Simulation summary

bare (111) face of copper, reaction 2 PC8H18O3* → PC8H18O2* + PC8H17O3* + HO* at a full inhibitor layer of octylphosphonic acid (bound by OctPO3H2 → PC8H18O3* + ½ H2; 5.4 per nm²), 1.48 nm² cell / transition-state theory on rev-vdW-DF2//r²SCAN+rVV10 (remark: r2SCAN+rVV10 missed its lab check on layers' densities and losses; a lower path may exist; other bonds change too; the products may lie far above their lowest places; with estimated vibrations) / log10(k_rev/s⁻¹) at 250 °C: 8.9
a-HfO2 with a surface OH coverage of 6.7 per nm², reaction O-H* + HfCl4 → O-HfCl3* + HCl at a full inhibitor layer of p-toluidine (bound by toluidine + OH* → C7H8N* + H2O; 4.2 per nm²), 1.19 nm² cell, gas at 10 Pa / transition-state theory on ωB97M-V//r²SCAN+rVV10 (remark: not checked against measurements; an unconfirmed saddle; one patch of a glass that a learned potential made; other bonds change too; with estimated vibrations) / log10(k/s⁻¹) from the adsorbed state at 250 °C: -2.6